DFT results

DD-RSH-CAM predicts that an interstitial carbon atom (Cᵢ) in zinc-blende AlP in F-43m, No. 216 (remark: a lower state may be missing; this method missed its lab check) has a transition level above valence band (+2/+1) of 0.32 eV, a transition level below conduction band (+2/+1) of 2.17 eV, a transition level above valence band (+1/0) of 0.97 eV, a transition level below conduction band (+1/0) of 1.52 eV, a transition level above valence band (0/-1) of 1.92 eV and a transition level below conduction band (0/-1) of 0.57 eV.
HSE06 gives an interstitial molybdenum atom (Moᵢ) in ordered In₀.₁₂₅Al₀.₈₇₅N in Cm, No. 8 (ordered alloy) (remark: a lower state may be missing; less sure for a partly filled d or f shell; the host's gap may be too narrow; this method missed its lab check) a transition level above valence band (+1/0) of 3.98 eV and a transition level below conduction band (+1/0) of 0.57 eV.
G₀W₀@r2SCAN + r2SCAN relaxation energies predicts that an interstitial fluorine atom (Fᵢ) in alpha-TeO₂ in P4₁2₁2, No. 92 (remark: a lower state may be missing; the host's gap may be too narrow; the carriers probably lie mostly on the host's atoms; not converged with the cell's size; not checked against measurements) has a transition level above valence band (+1/-1) of 1.48 eV.
HSE06 predicts that a substitutional palladium impurity (PdSi) in diamond cubic Si in Fd-3m, No. 227 (overall spin moment 0 μB when the defect charge is 0, 1 μB when it is -1) (remark: the spin is unsure) has a transition level above valence band (0/-1) of 0.88 eV and a transition level below conduction band (0/-1) of 0.26 eV. Measurements on Si (Fd-3m) find a defect level above the valence band of 0.34 eV (for Pd, acceptor, deep level) and a defect level below the conduction band of 0.22 eV (single crystal, for Pd, acceptor).
dielectric-dependent range-separated hybrid r2SCAN predicts that Te-site Ga in free-standing 2H-MoTe₂ single layer (remark: such values missed their lab check) has a transition level above valence band (+1/0) of 0.17 eV, a transition level below conduction band (+1/0) of 1.73 eV, a transition level relative to the vacuum level (+1/0) of -5.22 eV, a transition level above valence band (0/-1) of 0.91 eV, a transition level below conduction band (0/-1) of 0.99 eV and a transition level relative to the vacuum level (0/-1) of -4.49 eV.
r2SCAN+rVV10 + spin-orbit coupling gives Te_Se point defect in suspended monolayer 1T-SnSe₂ (remark: one charge is never the lowest in HSE06 (negative U); such values missed their lab check) a transition level above valence band (+2/+1) of -0.37 eV, a transition level below conduction band (+2/+1) of 1.44 eV, a transition level relative to the vacuum level (+2/+1) of -6.66 eV, a transition level above valence band (+1/0) of -0.16 eV, a transition level below conduction band (+1/0) of 1.24 eV and a transition level relative to the vacuum level (+1/0) of -6.46 eV.
r2SCAN with HSE06 band edges gives an interstitial gold atom (Auᵢ) in corundum (Al₂O₃) (remark: a lower state may be missing; spin-orbit coupling matters here, and is left out; less sure for a partly filled d or f shell; an unsure finite-size correction; the carriers may be the host's own; a charge may not be stable; the host's gap may be too narrow; the guest may have taken a host atom's site) a transition level above valence band (+5/+4) of 0.63 eV and a transition level below conduction band (+5/+4) of 7.48 eV.
HSE06 gives an interstitial arsenic atom (Asᵢ) in wurtzite GaN (remark: a lower state may be missing; the host's gap may be too narrow; this method missed its lab check) a transition level above valence band (+3/+1) of 1.33 eV, a transition level below conduction band (+3/+1) of 1.89 eV, a transition level above valence band (+1/0) of 1.93 eV, a transition level below conduction band (+1/0) of 1.29 eV, a transition level above valence band (0/-1) of 2.75 eV and a transition level below conduction band (0/-1) of 0.47 eV.
HSE06 predicts that interstitial F next to interstitial H in InGaZnO4 in P2/m (with its cations ordered, net spin 1 μB at charge +1 and 0 μB at charge 0) (remark: the same atoms are lower as another defect) has a transition level above valence band (+1/0) of 0.58 eV and a transition level below conduction band (+1/0) of 2.44 eV.
HSE06 gives the hydrogen–hydrogen complex (Hᵢ–Hᵢ) in β-SiC (ground-state configuration in each charge state) (remark: the pair may not be bound; not checked against measurements) a transition level above valence band (+2/0) of 0.86 eV, a pressure coefficient of the transition level's height above the valence band (+2/0) of 12 meV/GPa and a pressure coefficient of the transition level's depth below the conduction band (+2/0) of -14 meV/GPa.
r2SCAN with HSE06 band edges + a hydrogenic model with r2SCAN's band mass predicts that an interstitial aluminum atom (Alᵢ) in anosovite-type Ta₃N₅ (remark: a lower state may be missing) has a transition level above valence band (+3/+2) of 2.24 eV, a transition level below conduction band (+3/+2) of 0.03 eV, a transition level above valence band (+2/+1) of 2.26 eV, a transition level below conduction band (+2/+1) of 0.01 eV, a transition level above valence band (+1/0) of 2.27 eV and a transition level below conduction band (+1/0) of 0.00 eV.
DD-r2SCAN gives hafnium-site indium (InHf) in m-HfO₂ (overall spin moment 2 μB when the defect charge is +1, 1 μB when it is 0) (remark: the same atoms are lower as another defect; the host itself traps this carrier about as well) a transition level above valence band (+1/0) of 0.85 eV and a transition level below conduction band (+1/0) of 5.73 eV.
HSE06 + a hydrogenic model with r2SCAN's band mass gives interstitial Si in zinc-blende InSb in F-43m (remark: an unsure finite-size correction; a lower state may be missing; spin-orbit coupling matters here, and is left out; this method missed its lab check) a transition level above valence band (+2/+1) of 0.36 eV, a transition level below conduction band (+2/+1) of 0.00 eV, a transition level above valence band (+1/0) of 0.36 eV and a transition level below conduction band (+1/0) of 0.00 eV.
G₀W₀@r2SCAN + r2SCAN relaxation energies predicts that interstitial P in zinc-blende CdS in F-43m (remark: a lower state may be missing; a charge may not be stable; not converged with the cell's size; not checked against measurements) has a transition level above valence band (+2/+1) of 1.06 eV.
HSE06 predicts that C on O's site next to Si on Ga's site in beta-Ga2O3 in C2/m (in its lowest form at each charge) (remark: its two charges lie on unlike sites or axes; not checked against measurements) has a transition level above valence band (0/-1) of 3.58 eV, a pressure coefficient of the transition level's height above the valence band (0/-1) of 23 meV/GPa and a pressure coefficient of the transition level's depth below the conduction band (0/-1) of 23 meV/GPa.
r2SCAN+rVV10 with HSE06 band edges + a polaron self-interaction correction predicts that Sr on In's site in zinc-blende InP in F-43m (remark: may be too deep; a charge may not be stable; this method missed its lab check) has a transition level above valence band (0/-1) of 0.47 eV and a transition level below conduction band (0/-1) of 0.95 eV.
HSE06 gives aluminum-site ruthenium (RuAl) in YAG (Y₃Al₅O₁₂) (substitutional site 16a, coordination number 6 with O ligands, mean bond length at the site 1.92 Å) (remark: less sure for a partly filled d or f shell; the host's gap may be too narrow) a transition level above valence band (+2/+1) of 1.62 eV, a transition level below conduction band (+2/+1) of 4.67 eV, a transition level above valence band (+1/0) of 2.96 eV, a transition level below conduction band (+1/0) of 3.33 eV, a transition level above valence band (0/-1) of 4.38 eV and a transition level below conduction band (0/-1) of 1.92 eV.
r2SCAN with HSE06 band edges gives zirconium-site barium (BaZr) in tetragonal ZrO₂ (remark: the host's gap may be too narrow; the carriers probably lie mostly on the host's atoms) a transition level above valence band (0/-2) of 1.72 eV and a transition level below conduction band (0/-2) of 3.99 eV.
r²SCAN gives the hydrogen–oxygen complex (Hᵢ–Oᵢ) in ordered Hf₀.₅Zr₀.₅O₂ in Pc, No. 7 (chemically ordered alloy, most stable configuration at every charge state) (remark: not checked against measurements) a transition level above valence band (+1/-1) of 1.14 eV, a pressure coefficient of the transition level's height above the valence band (+1/-1) of 5 meV/GPa and a pressure coefficient of the transition level's depth below the conduction band (+1/-1) of 8 meV/GPa.
dielectric-dependent range-separated hybrid r2SCAN gives B adatom on free-standing monolayer 2H-MoS₂ (remark: a charge is only barely stable; such values missed their lab check) a transition level above valence band (+2/+1) of 0.04 eV, a transition level below conduction band (+2/+1) of 2.71 eV and a transition level relative to the vacuum level (+2/+1) of -6.62 eV.
r2SCAN with HSE06 band edges predicts that fluorine-site hydrogen (HF) in sellaite (MgF₂) (remark: the host's gap may be too narrow) has a transition level above valence band (+2/0) of 3.98 eV and a transition level below conduction band (+2/0) of 5.49 eV.
HSE06 gives indium-site molybdenum (MoIn) in c-In₂O₃ (In site with O coordination number 6 and average bond distance 2.19 Å, supercell moment 0 μB for charge +3, 1 μB for charge +2) a transition level above valence band (+3/+2) of 1.61 eV and a transition level below conduction band (+3/+2) of 1.00 eV.
r2SCAN+rVV10 gives interstitial C inside the layer in free-standing monolayer 2H-WS2 (remark: the same atoms are lower as another defect; one charge is never the lowest in HSE06 (negative U); such values missed their lab check) a transition level above valence band (+2/+1) of 0.19 eV, a transition level below conduction band (+2/+1) of 1.78 eV, a transition level relative to the vacuum level (+2/+1) of -5.76 eV, a transition level above valence band (+1/0) of -0.16 eV, a transition level below conduction band (+1/0) of 2.13 eV and a transition level relative to the vacuum level (+1/0) of -6.11 eV.
HSE06 gives Sb_Sn point defect in suspended monolayer 1T-SnS₂ (remark: such values missed their lab check) a transition level above valence band (+1/0) of 1.45 eV, a transition level below conduction band (+1/0) of 1.08 eV, a transition level relative to the vacuum level (+1/0) of -5.99 eV, a transition level above valence band (0/-1) of 2.00 eV, a transition level below conduction band (0/-1) of 0.52 eV and a transition level relative to the vacuum level (0/-1) of -5.44 eV.